Cu3In3SiSe8 (P-4), (100) surface, ending in half a plane of CuIn2 over 2 Se / r2SCAN+rVV10 / shift of the outer Cu atoms toward the vacuum, relative to the slab midplane -1.16 Å
Ga4Ce3Cl (I4/mcm), (110)-oriented surface, outermost layer a half-occupied layer of Ce2Cl2, subsurface Ce / r2SCAN / shift of the outer Cl atoms toward the vacuum, relative to the slab midplane 0.15 Å / shift of the outer Ce atoms toward the vacuum, relative to the slab midplane -0.19 Å
LaSi (lanthanum monosilicide) (Cmcm), (021)-oriented surface, outermost layer La, subsurface Si / r2SCAN / shift of the outer La atoms toward the vacuum, relative to the slab midplane -0.01 Å
ordered Mg0.5Zn0.5O (I-42d), (102)-oriented surface, outermost layer MgZnO2, subsurface MgZnO2 / r2SCAN / shift of the outer O atoms toward the vacuum, relative to the slab midplane -0.02 Å / shift of the outer Mg atoms toward the vacuum, relative to the slab midplane -0.13 Å / shift of the outer Zn atoms toward the vacuum, relative to the slab midplane -0.24 Å
Pd5CaP2 (Immm), (011)-oriented surface, outermost layer a half-occupied layer of Ca, subsurface Pd / r2SCAN / shift of the outer Ca atoms toward the vacuum, relative to the slab midplane -0.63 Å
CdK6O4 (P63mc), (10-10)-oriented surface, outermost layer K, subsurface 2 K / r2SCAN / shift of the outer K atoms toward the vacuum, relative to the slab midplane 0.05 Å
Au2La3Ca (Pmc21), (010)-oriented surface, outermost layer Ca, subsurface Au / r2SCAN / shift of the outer Ca atoms toward the vacuum, relative to the slab midplane -0.06 Å
ScMn3Ba4O12 (R-3m), (10-11)-oriented surface, outermost layer a half-occupied layer of Sc, subsurface Ba / r2SCAN / shift of the outer Sc atoms toward the vacuum, relative to the slab midplane -0.30 Å
SO3 (sulfur(VI) oxide) (P21/c), (100)-oriented surface, outermost layer a half-occupied layer of O, subsurface a half-occupied layer of S, a half-occupied layer of O, a half-occupied layer of S, a half-occupied layer of O and 2 O / r2SCAN+rVV10 / shift of the outer O atoms toward the vacuum, relative to the slab midplane -0.01 Å
B2 iron monosilicide, (111)-oriented surface, outermost layer a half-occupied layer of Fe, subsurface Si / r2SCAN / shift of the outer Fe atoms toward the vacuum, relative to the slab midplane -0.22 Å
inverse spinel magnesium ferrite (Imma), (011)-oriented surface, outermost layer a half-occupied layer of Mg, subsurface Fe / r2SCAN+U / shift of the outer Mg atoms toward the vacuum, relative to the slab midplane -0.14 Å
Bi3Sr2 (Pnna), (110)-oriented surface, outermost layer Bi, subsurface Bi and Bi / r2SCAN+rVV10 / shift of the outer Bi atoms toward the vacuum, relative to the slab midplane 0.07 Å